the study of a defect in HSE06 (on r²SCAN+rVV10's structures) gives phosphorus incorporated on the sulfur sublattice (P_S) in NaAlS₂ (P6₃mc, #186) a defect acceptor ionization energy EA − EV calculated with HSE06 of 0.37 eV and an ionisation energy of the defect's deepest level with respect to the nearer band edge (HSE06) of 0.37 eV.